Computed values

We ran B2GP-PLYP-D3(BJ)//ωB97X-D3(BJ) on the gas-phase ion-pair formation e⁻ + SnH3Cl → SnH3⁺ + Cl⁻ + e⁻ (remark: not checked against measurements) and found that its thermodynamic threshold (T = 0 K) is 7.97 eV. When the gas-phase dissociative electron attachment e⁻ + AlMe3(thf) → AlMe2(thf) + CH3⁻ (thf: tetrahydrofuran) is calculated with PBE0-D3(BJ)//ωB97X-D3(BJ) (remark: not checked against measurements), the thermodynamic threshold (T = 0 K) is 3.59 eV. When the gas-phase dissociative electron attachment e⁻ + MoCp(OH) → Mo(OH) + Cp⁻ is calculated with B2GP-PLYP-D3(BJ)//ωB97X-D3(BJ) (remark: not checked against measurements), the thermodynamic threshold (T = 0 K) is 2.52 eV. When the gas-phase electron–SnH(OH)2 collision process yielding the Sn(OH)2⁺ fragment ion, a neutral H atom and 2 free electrons is calculated with CCSD(T)//ωB97X-D3(BJ) (remark: not checked against measurements), the thermodynamic threshold (T = 0 K) is 10.43 eV. When the gas-phase ion-pair formation e⁻ + TeMe(SMe) → TeMe⁺ + SMe⁻ + e⁻ is calculated with ωB97M-V//ωB97X-D3(BJ) (remark: not checked against measurements), the thermodynamic threshold (T = 0 K) is 8.66 eV. When the gas-phase dissociative electron attachment e⁻ + InMe2(NHMe) → InMe(NHMe) + CH3⁻ is calculated with ωB97M-V//ωB97X-D3(BJ) (remark: not checked against measurements), the thermodynamic threshold (T = 0 K) is 2.71 eV. We ran B2GP-PLYP-D3(BJ)//ωB97X-D3(BJ) on dissociative ionization of gaseous CHFI2 into CHI2 + F⁺ + 2 e⁻ by electron impact (remark: this method's mean absolute error is over its lab check's limit) and found that its thermodynamic threshold (T = 0 K) is 21.72 eV. When the C⁺ + Cl + 2e⁻ channel of gas-phase CCl electron ionization is calculated with PBE0-D3(BJ)//ωB97X-D3(BJ) (remark: not checked against measurements), the thermodynamic threshold (T = 0 K) is 15.82 eV. We ran ωB97M-V//ωB97X-D3(BJ) on dissociative electron capture by PtO(OH)2 in the gas phase giving PtO(OH) + OH⁻ (remark: not checked against measurements) and found that its thermodynamic threshold (T = 0 K) is 0.48 eV. When the gas-phase dissociative ionization e⁻ + SiBr2I2 → SiBr2I + I⁺ + 2 e⁻ is calculated with r2SCAN-D4//ωB97X-D3(BJ) (remark: not checked against measurements), the thermodynamic threshold (T = 0 K) is 13.15 eV. We ran PBE0-D3(BJ)//ωB97X-D3(BJ) on the gas-phase dissociative ionization e⁻ + HfCl4(NHMe2) → HfCl4⁺ + HNMe2 + 2 e⁻ (remark: not checked against measurements) and found that its thermodynamic threshold (T = 0 K) is 12.33 eV. When the gas-phase ion-pair formation e⁻ + Ru(EtCp)Me(CO) → Ru(EtCp)(CO)⁺ + CH3⁻ + e⁻ is calculated with PBE0-D3(BJ)//ωB97X-D3(BJ) (remark: not checked against measurements), the thermodynamic threshold (T = 0 K) is 8.83 eV. We ran CCSD(T)//ωB97X-D3(BJ) on the gas-phase dissociative ionization e⁻ + AlOCl → AlCl + O⁺ + 2 e⁻ (remark: not checked against measurements) and found that its thermodynamic threshold (T = 0 K) is 17.84 eV. When the gas-phase ion-pair formation e⁻ + thiophene → C4H3S⁺ (SMILES [c]1ccsc1) + H⁻ + e⁻ is calculated with CCSD(T)//ωB97X-D3(BJ) (remark: not checked against measurements; a ground state's spin is unsure), the thermodynamic threshold (T = 0 K) is 12.92 eV. When the gas-phase dissociative electron attachment e⁻ + SiMe3I → SiMe3⁻ + I is calculated with B2GP-PLYP-D3(BJ)//ωB97X-D3(BJ) (remark: not checked against measurements), the thermodynamic threshold (T = 0 K) is 2.74 eV. When the gas-phase dissociative ionization e⁻ + TeCl(SMe) → TeCl + SMe⁺ + 2 e⁻ is calculated with ωB97M-V//ωB97X-D3(BJ) (remark: not checked against measurements), the thermodynamic threshold (T = 0 K) is 11.35 eV. When the gas-phase dissociative electron attachment e⁻ + SiCl3(NHMe) → SiCl3⁻ + NHMe is calculated with CCSD(T)//ωB97X-D3(BJ) (remark: not checked against measurements), the thermodynamic threshold (T = 0 K) is 1.59 eV. When the gas-phase dissociative ionization e⁻ + RhCp(CO)(OH2) → Rh(CO)(OH2)⁺ + Cp + 2 e⁻ is calculated with r2SCAN-D4//ωB97X-D3(BJ) (remark: not checked against measurements; a ground state's spin is unsure), the thermodynamic threshold (T = 0 K) is 10.06 eV. We ran r2SCAN-D4//ωB97X-D3(BJ) on the dipolar dissociation (DD) channel e⁻ + MoO2Cl(OH) → O⁻ + [MoOCl(OH)]⁺ + e⁻ (gas phase) (remark: not checked against measurements) and found that its thermodynamic threshold (T = 0 K) is 13.53 eV. We ran CCSD(T)//ωB97X-D3(BJ) on the gas-phase ion-pair formation e⁻ + SiCl3(SH) → SiCl2(SH)⁺ + Cl⁻ + e⁻ (remark: not checked against measurements) and found that its thermodynamic threshold (T = 0 K) is 8.48 eV. When the gas-phase dissociative electron attachment e⁻ + 2-C5F8 → CF3CCCF2 + CF3⁻ (parent molecule: octafluoro-2-pentyne) is calculated with r2SCAN-D4//ωB97X-D3(BJ) (remark: not checked against measurements), the thermodynamic threshold (T = 0 K) is 1.61 eV. We ran PBE0-D3(BJ)//ωB97X-D3(BJ) on the gas-phase dissociative electron attachment e⁻ + InMe2I → InMe2⁻ + I (remark: not checked against measurements) and found that its thermodynamic threshold (T = 0 K) is 2.04 eV. We ran B2GP-PLYP-D3(BJ)//ωB97X-D3(BJ) on dissociative ionization of gaseous Mg(O2CH) by electron impact yielding Mg⁺ + O2CH + 2 e⁻ (remark: not checked against measurements) and found that its thermodynamic threshold (T = 0 K) is 11.42 eV. We ran B2GP-PLYP-D3(BJ)//ωB97X-D3(BJ) on the gas-phase dissociative electron attachment e⁻ + Ta(OEt)4 → Ta(OEt)3⁻ + OEt (remark: not checked against measurements; spin-contaminated; a structure keeps a stray imaginary mode) and found that its thermodynamic threshold (T = 0 K) is 4.37 eV.